Task: estimate the LDA result for Li2Zn2GaSb (R3m).
Answer: density of electronic states g(E) within roughly 0.2 eV on either side of the Fermi level 0.277 states/eV per atom

Task: estimate the PET-OMAD-S (machine-learned potential) result for indium aluminum telluride (InAlTe3) (R-3).
Answer: E_form -0.3 eV/atom